Within r²SCAN, rhombohedral Co₄Fe₃Si in R3̄m, rhombohedral is found to have a total magnetic moment per atom of 1.96 Bohr magnetons per atom. Within r²SCAN+rVV10, orthorhombic Al₄InSb₅ in Imm2, orthorhombic is found to have a total magnetic moment per atom of 0.00 Bohr magnetons per atom. orthorhombic yttrium tritelluride in Cmcm, orthorhombic was studied in r²SCAN+D4, where its total magnetic moment per atom equals 0.00 Bohr magnetons per atom. orthorhombic Pd₂Gd₃ in Pbam, orthorhombic was studied in r²SCAN (remark: the magnetic order is undecided), where its total magnetic moment per atom equals 0.00 Bohr magnetons per atom. monoclinic Bi₄SeS₅ in C2/m, monoclinic was studied in r²SCAN+rVV10, where its total magnetic moment per atom equals 0.00 Bohr magnetons per atom. monoclinic Ti₂Sr₅N₆ in C2/c, monoclinic was studied in HSE, where its total magnetic moment per atom equals 0.00 Bohr magnetons per atom. hexagonal Nb₃NiS₆ in P6₃22, hexagonal was studied in r²SCAN, where its total magnetic moment per atom equals 0.00 Bohr magnetons per atom. monoclinic Ba₃Li₄Si₈ in C2/m, monoclinic was studied in r²SCAN+rVV10, where its total magnetic moment per atom equals 0.00 Bohr magnetons per atom. spinel Rh₂CdO₄ was studied in r²SCAN+U, where its total magnetic moment per atom equals 0.00 Bohr magnetons per atom. RuPS in P21/c was studied in r²SCAN, where its total magnetic moment per atom equals 0.00 Bohr magnetons per atom. triclinic Zr₈ScBi₁₅O₄₀ in P1, triclinic was studied in r²SCANh, where its total magnetic moment per atom equals 0.00 Bohr magnetons per atom. tetragonal LaSr₈Ba₂₃O₃₂ in P4/mmm, tetragonal was studied in r²SCAN0, where its total magnetic moment per atom equals 0.00 Bohr magnetons per atom.